Computed values

Al1 Cr4 Nb5 [P4/mmm, tetragonal] by DFT-r2SCAN → 4d-projected electron count per Nb site in the occupied bands 4.3, Nb 4d-band center vs. E_F (occupied states) -2.25 eV, 3d-projected electron count per Cr site in the occupied bands 5.1, Cr 3d-band center vs. E_F (occupied states) -1.59 eV, 3p-projected electron count per Al site in the occupied bands 2.2, Al 3p-band center vs. E_F (occupied states) -3.09 eV